{"formula": "a free-standing (101) film of 8 cation layers cut from polar orthorhombic (Pca21) ZrO2", "case": "polar axis c, with 1 × (F⁻ added on the positive face and O replaced by F on the negative face) per 37 Å² cell", "xc": "r²SCAN+rVV10", "remark": "not checked against measurements", "average net cation charge from Bader analysis in cation layer 7, counted from the face with positive bound charge [e]": 2.68, "average net cation charge from Bader analysis in cation layer 8, counted from the face with positive bound charge [e]": 2.64}